crystal, symmetry, method, result
Mg2HfPd3, "Cmmm, no. 65", DFT (r2SCAN), DOS at the Fermi level (SOC included) 0.40 per eV per atom
Fe2B2O5, "P1, no. 1", r2SCAN+U, energy offset ΔE to the next same-spin valence band 0.34 eV
RbLa(CO3)2, "C2/c, no. 15", r2SCAN shifted to the HSE06 gap, photon energy hν at the 1 per micron onset of direct absorption 6.43 eV; calculated excess of the optical onset over the energy gap 0.29 eV; photon energy hν at the 10 per micron onset of direct absorption 6.89 eV; direct-transition absorption coefficient α(589 nm) 0.00 per μm; ideal solar conversion efficiency of a 0.5 micron thick PV cell without phonon-assisted absorption 0.0 %
HfCrFeAl, F-43m, DFT (r2SCAN), electron occupation of the 5d subshell per hafnium atom 3.3; centre of gravity of the occupied Hf 5d states with respect to the top of the valence band -2.21 eV; electron occupation of the 3d subshell per chromium atom 5.0; centre of gravity of the occupied Cr 3d states with respect to the top of the valence band -2.31 eV; electron occupation of the 3d subshell per iron atom 7.0; centre of gravity of the occupied Fe 3d states with respect to the top of the valence band -1.30 eV
Rb2PbPu3O12, "P-1, no. 2", r2SCAN+U, Vzz(Rb) 4.58 ×10²¹ V/m²; asymmetry parameter η of the Rb EFG tensor 0.88; Rb quadrupolar coupling constant CQ (absolute value) 14.8 MHz; frequency of the uppermost Rb NQR line 8.29 MHz; Vzz(Pb) -14.6 ×10²¹ V/m²; asymmetry parameter η of the Pb EFG tensor 0.16
CuFe5O8, "F-43m, no. 216", r2SCAN+U, local magnetic moment on Cu 0.34 Bohr magnetons
Ti4Sn2CO, "P-3m1, no. 164", DFT (r2SCAN), electron occupation of the 3d subshell per titanium atom 2.9; mean energy of the filled titanium 3d states measured from the Fermi level -2.40 eV; electron occupation of the 5s subshell per tin atom 1.4; mean energy of the filled tin 5s states measured from the Fermi level -7.88 eV; electron occupation of the 5p subshell per tin atom 2.9; mean energy of the filled tin 5p states measured from the Fermi level -3.59 eV
ZrTa2Mn9, "R-3m, no. 166", DFT (r2SCAN), shortest Mn–Mn bond length 2.43 Å; distance between the nearest tantalum and manganese atoms 2.85 Å; distance between the nearest zirconium and manganese atoms 2.90 Å